Calculated properties

clean Ru(0001), C atom (in C14H18Ru; bonded to 2 C and Ru, and to Ru of the surface) of reacted Ru(EtCp)2 (rearranged), surface concentration Γ = 0.99 nm⁻² by r2SCAN on r2SCAN+rVV10 geometries (remark: other products may be lower) -> ground-state QTAIM charge of C -0.23 e, final-state Bader charge of C, including the core-hole charge -1.03 e, Bader electrons gained by the adsorbate upon core-hole creation (overestimates the charge transfer) 0.93